DFT results

| Compound | Symmetry | Case | Method | Remark | Result |
|---|---|---|---|---|---|
| K2Sb2SeTe3 | P1 | neutral Se antisite on the Te site (SeTe) (site 2 of 3), 32-atom cell | r²SCAN | - | mean outward shift of the defect site's first shell of neighbours -0.111 Å; largest shift of a host atom 0.176 Å |
| Mg6La2Si3 | P31m | neutral missing Si atom (VSi), 66-atom cell | r²SCAN | - | mean outward shift of the defect site's first shell of neighbours -0.123 Å; largest shift of a host atom 0.380 Å |
| ZrCo3Si2 | P6/mmm | - | HISS | - | density of states within about 0.4 eV of the Fermi level 0.274 states/eV per atom |
| CdHg2ZnS4 | P3m1 | (11-20) facet, 4.0 Å film | HSEsol | - | electron affinity 3.6 eV |
| Ca10PbSb5 | Amm2 | far pair | r²SCAN | - | density of states within about 0.4 eV of the Fermi level 0.250 states/eV per atom; interaction energy of the pair (negative for attraction) 0.009 eV |
| Nb2FeB2 | P4/mbm | neutral Nb vacancy, 30-atom cell | GGA-PBEsol | - | density of states within about 0.4 eV of the Fermi level 0.585 states/eV per atom; spin polarisation near the Fermi level 29.69 %; net spin moment of the cell 5.952 μB; largest spin moment on one atom 1.490 μB |
| MgCdSSe | Pmn21 | (100) facet, 4.2 Å film | DFT-LDA | - | electron affinity 3.7 eV |
| Nb2Co2GaSb | I-42d | (110) facet, 4.1 Å film | HLE16 | - | work function 4.6 eV |
| BaMnAs2O8 | C2/m | neutral O vacancy (site 1 of 3), 36-atom cell, from the pure elements | HSE | not the ground state | defect formation energy 1.9 eV |
| CdIn4Sn4 | Cm | - | GGA-PBEsol | - | calculated band gap 0.0 eV |
| Zr5Te6 | P-3m1 | Br incorporated on the Te sublattice (BrTe) (site 3 of 3), 1 in 18 | GGA-PBEsol | - | substitution energy 0.2 eV |
| Ca2Cu3NiAs4 | P-4m2 | - | r2SCAN+SOC | - | density of states within about 0.4 eV of the Fermi level 0.383 states/eV per atom |
| Rh2PdCu9 | P4/mmm | Au incorporated on the Cu sublattice (AuCu) (site 3 of 4), 1 in 36 | HSE | doubtful: it includes the strain energy of another functional's geometry | substitution energy 0.1 eV |
| Co2PdNi2 | I4/mmm | (001) surface, 8.8 Å film | EAM (force field) | - | surface energy 1.9 J/m² |
| V3W2Al | P4/mmm | (101) surface, 11.7 Å film | PET-OMat-S (machine-learned potential) | - | surface energy 2.8 J/m² |
| VRhSb | F-43m | neutral Sb antisite on the Rh site (Sb_Rh), 24-atom cell | r²SCAN | - | density of states within about 0.4 eV of the Fermi level 0.625 states/eV per atom; spin polarisation near the Fermi level 84.24 %; net spin moment of the cell 13.99 μB; largest spin moment on one atom 1.950 μB |